Simulation summary

Crystal  Space group  Case  Theory  Remark  Result  lab value
rock-salt TlCl  -  -  PET-OMAD-S (machine-learned potential)  -  bulk modulus 23 GPa  TlCl (Pm-3m): bulk modulus = 23.5 GPa
Ag2Cd2I3Cl3  Cm  -  DFT-r2SCAN  -  mean electronic relative permittivity 4.246; long-wavelength refractive index (mean over directions) 2.061  -
TmBi2O4Br  No. 123  -1.5% biaxial strain in the (001) plane  DFT-PBEsol  -  strain normal to the (001) plane 1.281 %  -
Lu2B2O4SeS  No. 8  -  DFT-PBEsol  -  volume 17.7 Å³ per atom  -
Bi4Al3N7  No. 160  -  DFT-PBEsol  -  density of states within about 0.4 eV of the Fermi level 0.259 states/eV per atom  -
Ag2InBSe4  No. 82  -  DFT-PBEsol  without LO-TO splitting  highest zone-center phonon 536 cm⁻¹  -
ScLiSe2  No. 164  -  DFT-r2SCAN  -  formation energy -1.84 eV per atom  -
D022 TaAl3  -  -  DFT-r2SCAN  -  density of states within about 0.4 eV of the Fermi level 0.162 states/eV per atom; highest zone-centre vibration of the computed cell 368.9 cm⁻¹  -
ordered AlAs0.2Sb0.8  No. 44  -  PET-MAD-S 1.6 (machine-learned potential)  -  formation energy -0.32 eV per atom  -
GaAl3BAs5  No. 160  -  DFT-PBEsol  -  formation energy -0.20 eV per atom  -
InAl3N3As  No. 160  +0.75% biaxial strain in the (0001) plane  DFT-r2SCAN  -  lattice constant a 3.410 Å; lattice constant c 34.42 Å; density 4.495 g/cm³; mean distance to the nearest neighbour 2.003 Å; shortest distance from Al to its first shell of neighbours 1.849 Å; longest distance from Al to its first shell of neighbours 2.038 Å  -
MgY2GeO6  No. 148  -  TASK  -  calculated band gap 6.78 eV  -
Sn2GaSbS5  R3m  -  DFT (LDA)  -  formation energy -0.52 eV per atom  -
MgLaCuP2  No. 156  -  DFT-HSE06  -  bulk modulus 79 GPa  -
TiRuFeGe  F-43m  +3% uniaxial strain along [001]  DFT-r2SCAN  -  volume 13.1 Å³ per atom  -
orthorhombic BaTiO3  -  -  DFT-r2SCAN  -  lowest optical phonon at the zone centre (negative if imaginary) -73.77 cm⁻¹; mean electronic relative permittivity 5.295; long-wavelength refractive index (mean over directions) 2.301  refractive index = 2.395 (orthorhombic, at 589 nm, least principal value); BaTiO3 (P4mm): electronic permittivity = 5.8 (square of refractive index)
CaMgAg  I4mm  -  DFT-HSE06  doubtful  density of states within about 0.2 eV of the Fermi level 0.482 states/eV per atom  -
Ge6SiC  No. 156  -  DFT-r2SCAN  -  density of states within about 0.2 eV of the Fermi level 0.059 states/eV per atom  -
ZrRuPdSi2  I-4m2  -  SevenNet-0 (machine-learned potential)  -  formation energy -0.81 eV per atom  -
CdHg2SeTe2  No. 119  -  PET-OMAD-S (machine-learned potential)  -  volume 32.5 Å³ per atom  -
Ta3AlC2  P63/mmc  +1.5% uniaxial strain along [1-100], other dimensions held  DFT-r2SCAN  -  lowest optical phonon at the zone centre (negative if imaginary) 49.07 cm⁻¹  -
Cu3Au-type PdCu3  -  at 1.5 GPa  PET-MAD-S 1.6 (machine-learned potential)  without LO-TO splitting  highest zone-center phonon 244 cm⁻¹  -
Na2Li4AcScP4  No. 12  -  HSEsol  -  calculated band gap 1.09 eV  -
MoRh2Al  No. 139  -  DFT-PBEsol  -  lowest optical phonon at the zone centre (negative if imaginary) 109.5 cm⁻¹  -